First-principles data

We ran DFT-HSE06 on intermetallic SrCa3Cu (#221) (remark: doubtful) and found that its density of states within about 0.2 eV of the Fermi level is 1.191 states/eV per atom.
When BaPbSe2 (barium lead selenide) (#194) (same cell size and shape as BaCaSe2) is calculated with DFT (LDA), the calculated smallest direct gap is 1.139 eV.
We ran DFT-r2SCAN on intermetallic CaTiPt2Sn (#119) (same cell size and shape as CaTiPt2Al) and found that its calculated band gap is 0.00 eV.
We ran vdW-DF2 on K2MgGeS4 (I-42m) and found that its mean electron mass is 0.82 m_e.